First-principles data

According to PBEsol on HSE06 geometries, C on N's site next to Mg on B's site in h-BN in P63/mmc (at the measured lattice, charge +1, spin 1/2, about Cs symmetry, nucleus: B with 2 N at 1.42 to 1.45 Å and 1 C at 1.49 Å, 2.93 Å from the atom with the most spin, mean of 2 alike) has an isotropic hyperfine parameter a for ¹¹B of 4.30 MHz, a b(¹¹B) (A∥ = a + 2b) of -0.94 MHz, a C$_Q$(¹¹B) of 3.48 MHz and a local spin population from Voronoi analysis of 0.003 electrons.